We ran DFT (PBEsol) on BaMg4Si3 (space group P4/mmm, tetragonal) and found that its DOS within ~0.2 eV of EF is 0.195 states/eV per atom.